Simulation summary

According to HSE06, Be on Ga's site next to Mg on Ga's site in wurtzite GaN (P63mc) (charge -1, spin 1/2, about C1 symmetry, nucleus: Ga with 4 N at 1.94 to 1.96 Å, 3.44 Å from the atom with the most spin) (remark: the isotropic part lacks core polarization) has a smallest-magnitude principal value of the ⁶⁹Ga hyperfine tensor of -15.1 MHz, a ⁶⁹Ga A-tensor eigenvalue of intermediate magnitude of -16.4 MHz and a ⁶⁹Ga principal hyperfine coupling constant (largest in magnitude) of -16.9 MHz.
According to HSE06, F on O's site next to Li on Ga's site in β-Ga2O3 (C2/m) (charge 0, spin 1/2, on the Ga site with 4 O at a mean 1.84 Å and the O site with 3 Ga at a mean 1.91 Å, about C1 symmetry, nucleus: Ga with 6 O at 1.92 to 2.08 Å, 2.02 Å from the atom with the most spin) (remark: the isotropic part lacks core polarization) has a smallest-magnitude principal value of the ⁶⁹Ga hyperfine tensor of -54.4 MHz, a ⁶⁹Ga A-tensor eigenvalue of intermediate magnitude of -55.1 MHz and a ⁶⁹Ga principal hyperfine coupling constant (largest in magnitude) of -56.0 MHz.